Ca2SrSi6 in C2/m / r²SCAN / wavelength (dip in reflectance) 460 nm / reflectance (dip in reflectance) 39 %
Sc3IrIn2 in Cmmm / r²SCAN / wavelength (dip in reflectance) 440 nm / reflectance (dip in reflectance) 47 %
RuMgAs in Pnma / r²SCAN / wavelength (dip in reflectance) 570 nm / reflectance (dip in reflectance) 44 %
TiHfSc in Cmcm / r²SCAN / wavelength (dip in reflectance) 700 nm / reflectance (dip in reflectance) 52 %
AlSrSi in P63/mmc / r²SCAN / wavelength (dip in reflectance) 680 nm / reflectance (dip in reflectance) 26 %
Au2AgSrGe in Imm2 / r²SCAN / wavelength (dip in reflectance) 630 nm / reflectance (dip in reflectance) 54 %
ScRuIrGa in Pmmm / r²SCAN / wavelength (dip in reflectance) 720 nm / reflectance (dip in reflectance) 41 %
Al3Ni2Sc in P6/mmm / r²SCAN / wavelength (dip in reflectance) 420 nm / reflectance (dip in reflectance) 38 %
Ga8Sr3 in Immm / r²SCAN / wavelength (dip in reflectance) 400 nm / reflectance (dip in reflectance) 50 %
SnCo3N in Fd-3m / r²SCAN / wavelength (dip in reflectance) 390 nm / reflectance (dip in reflectance) 47 %
SnIn2AuBa in Imm2 / r²SCAN / wavelength (dip in reflectance) 520 nm / reflectance (dip in reflectance) 53 %
NiLaSi in P63/mmc / r²SCAN / wavelength (dip in reflectance) 630 nm / reflectance (dip in reflectance) 45 %
LaPtCu4 in F-43m / r²SCAN / wavelength (dip in reflectance) 560 nm / reflectance (dip in reflectance) 41 %
BaZrSb2 in R-3m / r²SCAN+rVV10 / wavelength (dip in reflectance) 560 nm / reflectance (dip in reflectance) 31 %
L21 AlTiZr2 / r²SCAN / wavelength (dip in reflectance) 630 nm / reflectance (dip in reflectance) 49 %
Sc4PS3 in Pm-3m / r²SCAN / wavelength (dip in reflectance) 530 nm / reflectance (dip in reflectance) 14 %
Ba2Sc2Si2O in I4/mmm / r²SCAN+rVV10 / wavelength (dip in reflectance) 450 nm / reflectance (dip in reflectance) 35 %
Sc3AsTe2 in C2/m / r²SCAN / wavelength (dip in reflectance) 660 nm / reflectance (dip in reflectance) 26 %
Zn2CuNi in P4/mmm / r²SCAN / wavelength (dip in reflectance) 660 nm / reflectance (dip in reflectance) 45 %
HfZrGa in Fmmm / r²SCAN / wavelength (dip in reflectance) 540 nm / reflectance (dip in reflectance) 44 %
AgMnSc2 in P4/mmm / r²SCAN / wavelength (dip in reflectance) 450 nm / reflectance (dip in reflectance) 36 %
W4LaO12 in Im-3m / r²SCAN+U / wavelength (dip in reflectance) 500 nm / reflectance (dip in reflectance) 1 %
Cu3Pt4Ti2 in C2/m / r²SCAN / wavelength (dip in reflectance) 490 nm / reflectance (dip in reflectance) 53 %
ZnMg5Ca6 in Cmmm / r²SCAN / wavelength (dip in reflectance) 630 nm / reflectance (dip in reflectance) 58 %